rev-vdW-DF2 gives an ordered monolayer of the phosphonic acid C18H39O3P (R-PO(OH)2 → RPO3H* + ½ H2, R = octadecyl) on bare WC(0001), ending in W (3.42 molecules per nm², 1 per cell) (remark: not checked against measurements) a reaction energy per molecule relative to the uncoated surface and gas-phase molecules (negative = favorable) of -4.04 eV, a reaction energy per unit area relative to the uncoated surface and gas-phase molecules (negative = favorable) of -13.8 eV/nm² and a substrate workfunction (WF) before SAM deposition of 5.14 eV.

rev-vdW-DF2 gives an ordered monolayer of the sulfonic acid C10H5F17O3S (R-SO3H → RSO3* + H*, R = 1H,1H,2H,2H-perfluorodecyl, H* on a surface anion) on unpassivated (110) face of rutile-structured SnO2 (2.33 molecules per nm², 1 per cell) (remark: not checked against measurements; sensitive to the slab's thickness) a reaction energy per molecule relative to the uncoated surface and gas-phase molecules (negative = favorable) of -3.63 eV and a reaction energy per unit area relative to the uncoated surface and gas-phase molecules (negative = favorable) of -8.5 eV/nm².